compound	symmetry	system	theory	remark	result
Rh2Pd13	P-1	-	r2SCAN	-	volume per atom 14.9 Å^3/atom
HfZr3	P63/mmc	(0001) surface	the study of adsorption in HSE06+D4 (starting from r²SCAN's structures)	-	H* adsorption energy ΔE_ads (hybrid DFT, HSE06+D4) -1.34 eV; HSE06-D4 adsorption energy of OH -2.844 eV; E_ads(H) − E_ads(OH) (HSE06+D4) 1.50 eV
Sc3Ge2	P4/mbm	(310) face	r2SCAN	-	γ_surf 1.42 J m⁻²
Ca4FeZr4Ge7O28	P1	-	r2SCAN	-	K_0 116 GPa
B16As8P7N	I-4	(110) surface	r2SCAN	-	γ_surf 1.82 J m⁻²
α-GeSe	Pnma	(201) face	r²SCAN+D4	-	γ_surf 0.31 J m⁻²
Cr2TiO5	Cmcm	-	HSE06	-	volume per atom 10.9 Å^3/atom
CrNi4	I4/m	-	r2SCAN	-	ρ 8.81 g/cm^3; energy relative to the most stable decomposition products 45 meV atom⁻¹; crystal binding energy relative to isolated atoms 4.37 eV/atom; DOS at the Fermi level 1.38 per eV per atom
o-Zr3N4	-	P interstitial (P_i)	r2SCAN	-	relaxation volume of one P interstitial 12.4 Å3; change in total magnetization of the cell upon insertion of one P atom 0.00 Bohr magnetons
Zn8GeSi7Sb4As12	P1	-	r²SCANh	-	E_f -0.21 eV/atom
Ba2ErO3Cl	P4/nmm	spin polarization neglected	r2SCAN	-	volume per atom 20.1 Å^3/atom
Ca8La8Mn7Fe8ZrO48	P1	-	HSE06	-	ρ 5.69 g/cm^3; energy relative to the most stable decomposition products 10 meV atom⁻¹
Hf6Co16Ge7	Fm-3m	(100) surface	r²SCAN+rVV10	-	γ_surf 2.46 J m⁻²
ZrNi2Si2	I4/mmm	(103) face	r2SCAN	on (103), N next to Si and Zr, H to Ni and Zr	final-state energy for NH3 dissociation onto adjacent sites (r2SCAN) -1.04 eV
HfNbGaC	P63mc	compare: mixture	BEEF-vdW	-	BEEF-vdW formation energy -0.640 eV/atom; Bayesian error estimate for the energy of formation (BEEF-vdW) 0.131 eV/atom; ensemble spread of the energy of decomposition into competing phases 22 meV atom⁻¹; proportion of ensemble members predicting it to be more stable than the competing-phase mixture 76 %
Cu3PSe4	I-42m	-	r2SCAN	-	E_f -0.20 eV/atom